Calculated properties

bismoclite (BiOCl) (geometry from r2SCAN plus rVV10 nonlocal correlation) was studied in r2SCANh, where its calculated least direct gap equals 4.12 eV. In experiments on it, the smallest direct gap is 3.5 eV (298 K, optical absorption).